gaseous Sn(GeH3)Cl3, name: trichloro(germyl)tin; ωB97M-V//ωB97X-D3(BJ); Cl 3p weight in the hole orbital created by vertical ionization: 50 %; Ge 4p weight in the hole orbital created by vertical ionization: 27 %; Sn 5p weight in the hole orbital created by vertical ionization: 8 %; H 1s weight in the hole orbital created by vertical ionization: 7 %; ionized-orbital character not attributable to occupied free-atom shells (vertical ionization): 4 %; RMS radius of the orbital vacated by vertical ionization: 2.4 Å
Au4Sc [I4/m], crystal structure from r2SCAN; r2SCAN + Boltzmann transport with a constant mean free path (remark: this method missed its lab check; a component's sign depends on the scattering that is assumed); ordinary low-field Hall coefficient R_H for B ∥ a at 295 K (negative for electrons): 3.94 ×10⁻¹⁰ m³/C; weak-field ordinary Hall constant at 295 K for a c-axis field (positive if hole-like): 0.476 ×10⁻¹⁰ m³/C; direction-averaged ordinary low-field Hall coefficient R_H at 295 K (negative for electrons): 2.79 ×10⁻¹⁰ m³/C
amorphous SiO2 film surface with an areal OH density of 4.1/nm², reaction O-H* + Ru(EtCp)2 → O-Ru(EtCp)* + EtCpH (Ru(EtCp)2 = bis(ethylcyclopentadienyl)ruthenium) at a full inhibitor layer of CF3COOH (bound by CF3COOH + OH* → C2O2F3* + H2O; 3.4 per nm²), less one molecule per cell,, 1.45 nm² supercell, gas pressure 10 Pa; transition-state theory on rev-vdW-DF2//r2SCAN+rVV10 (remark: not checked against measurements; an unconfirmed saddle; one patch of a glass that a learned potential made; the slab has a lower form; with estimated vibrations); Arrhenius activation energy of the reaction from the adsorbed state at 250 °C: 2.58 eV; log10 of the rate constant from the adsorbed state in s⁻¹ at 250 °C: -13.8; base-10 logarithm of the reverse rate coefficient in s⁻¹ at 250 °C: 6.7; lg of the reactive collision probability at the surface at 250 °C: -26.1
polar Pca2₁ phase of Hf0.5Zr0.5O2 with 6.25 cat.% Nb and N on 3.12% of anion sites, at zero stress, single quasirandom Hf15Zr15Nb2O62N2 supercell without domain walls, tensor axes: 1 long axis, 3 along P (P = 0 in fluorite); HSE06 (remark: not checked against measurements); second-order elastic constant C11: 346 GPa; second-order elastic constant C22: 410 GPa; second-order elastic constant C33: 409 GPa; second-order elastic constant C23: 131 GPa; second-order elastic constant C13: 96 GPa; second-order elastic constant C12: 127 GPa